Simulation summary

## 4H-silicon carbide, Si-on-C antisite adjacent to a C self-interstitial (Si<sub>C</sub>–C<sub>i</sub>), 4H polytype, charge +1, spin 1/2, on the quasi-cubic site of C, about Cs symmetry, nucleus: Si with 4 C at 1.85 to 1.88 Å, 2.76 Å from the atom with the most spin, mean of 2 alike
r2SCAN on HSE06 geometries results
remark: this charge is never the stable one; the isotropic part lacks core polarization
isotropic ²⁹Si hyperfine coupling a: -95.1 MHz
axial ²⁹Si hyperfine coupling b (A∥ = a + 2b): -8.32 MHz

## amorphous Ga-Zn oxide (Ga:Zn = 2:1), defect-free
LAK ΔSCF on r2SCAN geometries results
remark: such values missed their lab check; a learned potential made the glass
change in the mean binding-energy difference O 1s less Ga 2p (relative to crystalline β-Ga2O3, mean over 8 quenched samples): -0.06 eV
change in the mean binding-energy difference O 1s less Ga 2p (relative to crystalline β-Ga2O3, lowest of 8 quenched samples): -0.14 eV
change in the mean binding-energy difference O 1s less Ga 2p (relative to crystalline β-Ga2O3, highest of 8 quenched samples): -0.01 eV
scatter (1σ) of the change in the mean binding-energy difference O 1s less Ga 2p (over 8 quenched samples): 0.04 eV
change in the mean binding-energy difference O 1s less Zn 2p (relative to crystalline ZnO, mean over 8 quenched samples): -0.02 eV
change in the mean binding-energy difference O 1s less Zn 2p (relative to crystalline ZnO, lowest of 8 quenched samples): -0.12 eV